Calculated properties

Q: What does r²SCAN+rVV10 give for a loss peak (mostly the O-H stretch of weakly hydrogen-bonded OH bonded to Si) in the infrared difference spectrum (after less before, reacting groups only, field normal to the surface, 20 cm-1 line width) of the step Hf-O-H* + SiMe3(NMe2) → Hf-O-SiMe3* + HNMe2 (earlier: HfCl4 binds at O-H and loses Cl as HCl, then H2O replaces the grafted group's Cl with OH, releasing HCl (three times)) on Q³ α-cristobalite SiO2(101) surface (4.9 SiOH nm⁻²) (1.6 nm² cell) (remark: not checked against measurements; the product may have lower forms)?
A: The equivalent single-line IR intensity of the bleach (peak-height basis, per cell) is 24 km/mol.